| Formula | Case | Functional | Remark | Infrared intensity (per cell, field normal to the surface) [km/mol] |
|---|---|---|---|---|
| α-cristobalite SiO₂(101) slab bearing 4.9 single silanols (≡Si-OH) per square nanometer of surface | band of the antisymmetric C-H stretch of CH3 bonded to C (2 modes per cell) at the reacting site after the step O-H* + Hf(MeCp)2Me(OMe) → O-Hf(MeCp)Me(OMe)* + MeCpH, supercell cross-section 1.6 nm² | GGA-PBEsol | not checked against measurements; the product may have lower forms | 0.9 |